interfacial Fe in the Mo(110)/Si₃N₄(0001) coincidence interface (beta polymorph of Si₃N₄), one solute atom per 1.05 nm², with Si₃N₄ strained 3.6% and 1.5% to fit a 15:2 surface-cell match at 19.5° rotation | DFT-PBEsol (remark: not checked against measurements; an idealized interface, with no sites tried inside the Si3N4) | ΔE_seg for the most stable segregation site, bulk Mo substitutional reference (negative = attractive): -1.16 eV
interfacial Na at coincident Mo(001)/TiN(001), one solute atom per 0.79 nm², with TiN strained -0.7% and -0.7% to fit a 8:9 surface-cell match at 45° rotation | RPBE (remark: not checked against measurements; an idealized interface, with no sites tried inside the TiN) | ΔE_seg for the most stable segregation site, bulk Mo substitutional reference (negative = attractive): -1.72 eV
Bi at the Σ5 (310)[001] symmetric tilt grain boundary in bcc Mo, one solute atom per 0.78 nm² | DFT-r2SCAN (remark: this method missed its lab check) | ΔE_seg for the most stable segregation site, bulk Mo substitutional reference (negative = attractive): -1.28 eV
Ag at the coincidence interface of Mo(110) with Si-terminated 3C-SiC(111), one solute atom per 0.84 nm², matched at 6:5 surface cells, rotated by 19.5°, SiC strained by 2.3% and 0.2% | DFT-PBEsol (remark: not checked against measurements; an idealized interface, with no sites tried inside the SiC) | ΔE_seg for the most stable segregation site, bulk Mo substitutional reference (negative = attractive): -0.73 eV